DFT results

Compound	Space group	Functional	Remark	Ratio of bulk to shear moduli (K/G)	Longitudinal sound velocity [km/s]	Transverse speed of sound [km/s]	Debye velocity [km/s]	Debye temperature [K]	Minimum lattice contribution to the thermal conductivity [W/(m·K)]
HfPt9Zr2	P4/mmm	r2SCAN	metallic, and in good metals electrons carry most of the heat	2.15	4.68	2.51	2.80	330	0.84